Simulation summary

r2SCAN+rVV10 predicts that 4H SiC(11-20) on Cmc21 Si2N2O(110) has a work of separation W$_{sep}$ of 3.49 J/m², a minimum atom–atom distance between film and substrate of 1.77 Å and an interface dipole potential step ΔV of 0.388 eV.
r2SCAN+rVV10 gives the AgBiP$_2$Se$_6$ bilayer (remark: this method failed a lab check: work of separation) an ideal work of separation of 0.261 J/m².
r2SCAN+rVV10 gives Fm-3m MnS(100) on Pnna GeAsSe(001) a work of separation W$_{sep}$ of 0.502 J/m², a minimum atom–atom distance between film and substrate of 2.90 Å and an interface dipole potential step ΔV of 0.380 eV.
r2SCAN+rVV10 predicts that CdO(100) [Fm$\bar{3}$m] on top of Zr$_3$GeO$_8$(001) [I$\bar{4}$2m] has a work of separation W$_{sep}$ of 0.983 J/m², a minimum atom–atom distance between film and substrate of 2.05 Å and an interface dipole potential step ΔV of -1.28 eV.
r2SCAN+rVV10 predicts that W(110) [Im$\bar{3}$m] on top of ZrTe$_2$(0001) [P$\bar{3}$m1] has a work of separation W$_{sep}$ of 1.48 J/m², a minimum atom–atom distance between film and substrate of 2.72 Å and a contact potential difference Φ(W) − Φ(ZrTe$_2$) of 0.0346 eV.
r2SCAN+rVV10 gives TiN(100) [Fm$\bar{3}$m] on top of BaNb$_7$O$_9$(001) [P4/mmm] a work of separation W$_{sep}$ of 2.50 J/m², a minimum atom–atom distance between film and substrate of 2.11 Å and a contact potential difference Φ(TiN) − Φ(BaNb$_7$O$_9$) of -0.239 eV.
r2SCAN+rVV10 predicts that Pnma Co2Si(100) on Fm-3m MgS(100), fit 2 (remark: this method failed a lab check: work of separation) has a work of separation W$_{sep}$ of 1.99 J/m².
r2SCAN+rVV10 gives Au(111) [Fm$\bar{3}$m] on top of ThO$_2$(111) [Fm$\bar{3}$m] (remark: this method failed a lab check: work of separation) a work of separation W$_{sep}$ of 0.832 J/m².
r2SCAN+rVV10 gives Fm-3m AgBr(110) on F-43m ZnSe(110), fit 2 a work of separation W$_{sep}$ of 0.848 J/m², a minimum atom–atom distance between film and substrate of 2.57 Å and an interface dipole potential step ΔV of 0.00156 eV.
r2SCAN+rVV10 predicts that ZnF$_2$(110) [P4$_2$/mnm] on top of BaS(100) [Fm$\bar{3}$m] has a work of separation W$_{sep}$ of 0.501 J/m², a minimum atom–atom distance between film and substrate of 3.00 Å and an interface dipole potential step ΔV of 0.627 eV.
r2SCAN+rVV10 predicts that P-4m2 Ga2AsP(100) [zincblende (110)] on Pnma MoO3(100) has a work of separation W$_{sep}$ of 0.484 J/m², a minimum atom–atom distance between film and substrate of 1.97 Å and an interface dipole potential step ΔV of -1.20 eV.
r2SCAN+rVV10 predicts that ZnS(110) [F$\bar{4}$3m] on top of La$_2$Si$_2$O$_7$(011) [P2$_1$/c] has a work of separation W$_{sep}$ of 0.854 J/m², a minimum atom–atom distance between film and substrate of 1.98 Å and an interface dipole potential step ΔV of 2.74 eV.